Computed values

compound & space group & system & method & result \\
\hline
Al$_{2}$Ga$_{2}$BAs$_{5}$ & P1, triclinic & P1-ordered, unlike-pair fraction 53% & MACE-MPA-0+D3(BJ) (machine-learned potential) & energy relative to the Cm order with 58% unlike pairs -0.300 meV/atom \\
Ga$_{6}$Al$_{2}$Y & P6/mmm, hexagonal & - & DFT (r2SCAN) & formation energy -0.1 eV/atom \\
PbAu$_{2}$ & Fm$\bar{3}$m, cubic & - & AM05 & density of states within about 0.2 eV of the Fermi level 0.412 states/eV per atom; mean Fermi velocity 9.597 10⁵ m/s \\
LaSc3S6 & Imm2 & - & DFT-PBEsol & formation energy -1.9 eV/atom \\
HfZr2NbSe8 & I4/mmm & - & DFT (r2SCAN) & density of states within about 0.4 eV of the Fermi level 0.623 states/eV per atom \\
Ba4Zr3TiO12 & P4/mmm & at 2 GPa & TPSS & electron effective mass 0.73 m_e \\
TaZr$_{5}$Si$_{4}$ & P4/m, tetragonal & - & PET-OMAD-S (machine-learned potential) & formation energy -0.9 eV/atom \\
Mg2Be4Se3Te3 & P3m1 & - & DFT (r2SCAN) & hole mass (harmonic mean over directions) 0.477 m_e \\
RuMo$_{3}$Nb$_{4}$ & Pmmm, orthorhombic & +1% (001) biaxial strain & DFT (r2SCAN) & longest distance from Nb to its first shell of neighbours 2.802 Å; strain normal to the (001) plane -0.972 % \\
In4Al2P3As3 & P3m1 & - & GAM & elastic constant C13 25.15 GPa; elastic constant C33 117.3 GPa; elastic constant C44 30.06 GPa; Poisson's ratio (Hill average) 0.241; Vickers hardness (empirical estimate) 5.191 GPa; longitudinal speed of sound in a polycrystal 4.795 km/s \\
Cu$_{4}$Ni$_{5}$Co & P4/mmm, tetragonal & -2.4% strain applied along the [100] axis & vdW-DF-C09 & magnetic moment 0.3 μB/atom \\
SrCa2Al4O9 & R32 & - & MACE-MPA-0+D3(BJ) (machine-learned potential) & elastic constant C44 20.02 GPa; Poisson's ratio (Hill average) 0.314 \\